First-principles data

Formula & Symmetry & Functional & Result \\
\hline
Sc8C3NS3 & R-3m & r²SCAN & reflectance (450 nm) 33 %; reflectance (550 nm) 34 %; reflectance (633 nm) 31 %; reflectance (650 nm) 31 % \\
Sr5Ga5Bi & P-6m2 & r²SCAN & volume 28 Å³ per atom \\
La2NiRh4P3 & P-4m2 & r²SCAN & states at the Fermi level 0.64 per eV per atom \\
GaLa2Ge6 & C2/m & r²SCAN & computed band gap 0.0 eV \\